Calculated properties

Zr4AgIn3 (space group #139)
functional: r2SCAN meta-GGA
compression modulus: 103 GPa

Nb3Zn2N (space group #213)
functional: r2SCAN meta-GGA
compression modulus: 204 GPa

uranyl divanadate (space group #14)
functional: HSE06 hybrid DFT
theoretical energy band gap: 4.39 eV

titanyl sulfate (space group #62)
functional: HSE06 hybrid DFT
net spin moment: 0.00 μB per atom